Simulation summary

| Crystal | Symmetry | Case | Theory | Remark | Result |
|---|---|---|---|---|---|
| La2CrGa6 | Fm-3m | - | PET-OMat-S (machine-learned potential) | not the ground state | shear modulus (Hill average) 33.03 GPa; Young's modulus (Hill average) 85.15 GPa; elastic constant C11 139.3 GPa; elastic constant C12 31.14 GPa; elastic constant C44 23.47 GPa; Poisson's ratio (Hill average) 0.289 |
| BaSc2Pt2 | I4/mmm | - | vdW-DF2 | - | density of states within about 0.4 eV of the Fermi level 0.844 states/eV per atom |
| ZrSn4S6Se4 | P3m1 | substitutional Te impurity at the S site (site 4 of 6), 1-in-18 replacement | r²SCAN+D3(BJ) | - | lattice constant a 3.738 Å; lattice constant c 30.45 Å; mean distance from the doped site to its 3 nearest neighbours 2.871 Å; change in volume per atom 1.628 % |
| HfZr3NbN5 | I4mm | (110)-oriented surface, 6.8 Å thick film | r²SCAN | doubtful: the cells may differ in a second way, such as a distortion that only some of them made, so their differences needn't come from the stated change | density of states within about 0.2 eV of the Fermi level 0.303 states/eV per atom |
| Ga3Al3P4As2 | P3m1 | neutral P vacancy (site 1 of 4), supercell size: 48 atoms | r²SCAN | doubtful: the moment doesn't fit the electron count, so bands are partly filled on this k-mesh | net spin moment of the cell 0.556 μB; largest spin moment on one atom 0.046 μB |
| Pd5AgSn3 | P63/mcm | (10-10)-oriented surface, 13.7 Å thick film | r²SCAN | - | mean distance to the nearest neighbour 2.695 Å; distance between the film's outermost nuclei 11.88 Å; shortest distance between two atoms 2.600 Å |
| dipotassium hexabromoosmate | C2/m | (110)-oriented surface, 17.6 Å thick film | HSE | - | largest spin moment on one atom 1.484 μB |
| Cd3SSeTe | Imm2 | - | HSE06@PBE | - | calculated smallest direct gap 1.222 eV |
| Sc2SiS | R-3m | - | GGA-PBEsol | - | density of states within about 0.2 eV of the Fermi level 0.365 states/eV per atom; mean Fermi velocity 3.938 10⁵ m/s; shear modulus (Hill average) 37.60 GPa; Young's modulus (Hill average) 99.05 GPa; elastic constant C11 120.9 GPa; elastic constant C12 71.03 GPa |
| PdAuAgIn | I-4m2 | (100) surface, 6.2 Å film | GGA-PBEsol | - | surface energy 1.16 J/m² |
| Zn2SnSe4 | P-42m | - | HSE | - | formation energy -0.64 eV per atom |
| Ti3Te | Pm-3m | (111)-oriented surface, 9.4 Å thick film | PET-OMat-S (machine-learned potential) | - | surface energy 1.06 J/m² |